At the r2SCAN meta-GGA level, Ti2WCr3C6 (C2/m, monoclinic) shows a magnetic moment per atom of 0.52 μ_B/atom. At the optB88-vdW level, Co3PdGeSi3 (R3, rhombohedral) (external pressure of 20 GPa) shows a near-Fermi-level density of states (DOS, window half-width ≈ 0.2 eV) of 0.415 states/eV per atom. According to SevenNet-l3i5 (machine-learned potential), Mn2BaGe2 (I4/mmm, tetragonal) (under biaxial strain of -1% in the (001) plane) has an atomic volume of 20.9 Å³/atom. At the SevenNet-0 (machine-learned potential) level, SnMn2V (P4/mmm, tetragonal) (remark: without LO-TO splitting) shows a top zone-centre optical mode of 247 1/cm. According to r2SCAN meta-GGA, FeMn3Pt3 (P1) has a near-Fermi-level density of states (DOS, window half-width ≈ 0.4 eV) of 0.695 states/eV per atom and a maximum spin magnetic moment on a single atom of 3.837 μ_B. According to RPA@r2SCAN, V2TaN3 (R32, rhombohedral) has a ΔEf of -1.20 eV/atom. At the PET-OMat-S (machine-learned potential) level, NiCo2RuGe2 (P3m1, trigonal) shows a lowest Γ-point phonon frequency excluding acoustic modes (imaginary reported as negative) of 102.6 1/cm. According to DFT (PBEsol), Zr5Se8 (R-3m) has a near-Fermi-level density of states (DOS, window half-width ≈ 0.4 eV) of 0.412 states/eV per atom. At the r2SCAN meta-GGA level, InFeY (C2/m, monoclinic) shows a near-Fermi-level density of states (DOS, window half-width ≈ 0.2 eV) of 0.710 states/eV per atom, an electron spin polarization in an energy window around EF of -17.68 % and a maximum spin magnetic moment on a single atom of 1.647 μ_B. According to SevenNet-0+D3(BJ) (machine-learned potential), ordered Sc0.125Al0.75Ga0.125N (P3m1, trigonal) has a lowest Γ-point phonon frequency excluding acoustic modes (imaginary reported as negative) of 66.07 1/cm. According to DFT (PBEsol), AgAu8 (I4/mmm, tetragonal) (uniaxial strain ε = -1% along [110]) (remark: doubtful: the k-mesh, or the interpolation on it, may be too coarse) has a strain energy per atom of 0.882 meV atom⁻¹ and a σ (uniaxial, tension positive) of -1.679 GPa. According to PET-OMat-S (machine-learned potential), Na2Ba2Te2Se (C2/m, monoclinic) (remark: without LO-TO splitting) has a top zone-centre optical mode of 209 1/cm. According to RPA@r2SCAN, PdCaO3 (P63mc, hexagonal) has a ΔEf of -1.46 eV/atom. According to r2SCAN meta-GGA, Sr2CoPO6 (Fm-3m) has a ΔEf of -2.36 eV/atom. According to MACE-MPA-0 (machine-learned potential), Ca2RuCu3O6 (C2/m) (remark: without LO-TO splitting) has a top zone-centre optical mode of 576 1/cm. At the SevenNet-l3i5 (machine-learned potential) level, CoFe2Mn (I4/mmm, tetragonal) shows a C44 of 131.7 GPa, a Hill-averaged Poisson ratio of 0.389, a polycrystalline longitudinal sound velocity of 5.534 km s⁻¹, a transverse acoustic velocity vT in polycrystalline form of 2.359 km s⁻¹ and a Debye temperature derived from elastic moduli of 354.5 K.